First-principles data

Within r²SCAN, Au migration by the vacancy mechanism in TiAl3 (I4/mmm) (on Al's site, paired with a vacancy of Al) is found to have a Bader charge of Au (in the lowest state) of -2.59 e, a magnetic moment of Au (in the lowest state) of 0.01 μB, a relaxation volume (in the lowest state) of -1.1 Å³, a shortest Au-Al distance (in the lowest state) of 2.68 Å and a shortest Au-Ti distance (in the lowest state) of 2.81 Å.